At the HSE level, a Ni substitutional on Pt (next to 2 Ag and 10 Pt) in hexagonal Pt₁₃Ag₃ [#187] (1 in 26) shows a density of states within about 0.4 eV of the Fermi energy of 0.687 states/eV per atom, an electron spin polarization in an energy window around E_F of -0.90 % and a maximum local spin moment of 1.133 Bohr magnetons.